Compound & System & Functional & Remark & Calculated mean energy of the majority-spin W d level in the gap (above the valence band edge) [eV] & Calculated bottom of the majority-spin W d level in the gap (above the valence band edge) [eV] & Calculated top of the majority-spin W d level in the gap (above the valence band edge) [eV] & Filling of the majority-spin W d level in the gap [%] & Share on W of the majority-spin W d level in the gap [%] \\
\hline
rhombohedral InGaZnO4 (R3m) with W substituting for 11.1% of the Zn (1.4×10²¹ dopants per cm³) & Ga/Zn layer-ordered crystal, periodic neutral dopants on Cs sites, pristine r2SCAN cell, no SOC & HSE06 on r²SCAN geometries & not checked against measurements & 2.63 & 2.60 & 2.66 & 100 & 71 \\